Computed values

Calculations on orthorhombic CaY$_{2}$Te$_{3}$ (calcium yttrium telluride) (space group Immm) with r²SCAN+rVV10 yield a N(E$_{F}$) of 0.43 per eV per atom. With r²SCAN, we obtain for LaY2In6 (space group P6/mmm) a N(E$_{F}$) of 0.51 per eV per atom. With r²SCAN, we obtain for orthorhombic Sc$_{2}$ZrP (scandium zirconium phosphide) (space group Cmcm) a N(E$_{F}$) of 0.55 per eV per atom. Calculations on monoclinic Zr$_{2}$CuAl$_{3}$ intermetallic (space group Cm) with r²SCAN yield a N(E$_{F}$) of 0.37 per eV per atom. With r²SCAN, we obtain for monoclinic Sr$_{2}$Pd$_{2}$Ge (strontium palladium germanide) (space group C2/c) a N(E$_{F}$) of 0.59 per eV per atom. With r²SCAN, we obtain for tetragonal ThCo$_{2}$Ge$_{2}$ (thorium cobalt germanide) (space group I4/mmm) a N(E$_{F}$) of 0.51 per eV per atom. Calculations on rhombohedral Zr$_{2}$InS (zirconium indium sulfide) (space group R3m) with r²SCAN yield a N(E$_{F}$) of 0.55 per eV per atom. Calculations on tetragonal Zr$_{5}$VAu$_{2}$ intermetallic (space group P$\bar{4}$m2) with r²SCAN yield a N(E$_{F}$) of 0.57 per eV per atom. With r²SCAN, we obtain for V5Ge (space group Cmmm) a N(E$_{F}$) of 0.81 per eV per atom. With r²SCAN+rVV10, we obtain for La4SiTeS2 (space group P2/m) a N(E$_{F}$) of 0.39 per eV per atom. Calculations on Cr3Mn (space group Immm) with r²SCAN yield a N(E$_{F}$) of 0.62 per eV per atom. Calculations on rhombohedral CaAu$_{2}$Zn intermetallic (space group R$\bar{3}$m) with r²SCAN yield a N(E$_{F}$) of 0.38 per eV per atom.